Calculations on Ni4SnBiSb2 (Pmm2, orthorhombic) (1 + 1 superlattice) with r²SCAN yield a mean Bi–neighbor distance (7 nearest neighbors) of 2.797 Å.